Simulation summary

According to r2SCAN+rVV10, Ge2Bi2S2Te3 [R3m] has a unit-cell parameter a of 4.128 Å and a c-axis length of 51.76 Å.
At the optPBE-vdW level, the (11-20) surface plane of ZrAuGa [P63mc] (8.7 Å thin film) shows a DOS within ~0.2 eV of EF of 0.830 states/eV per atom.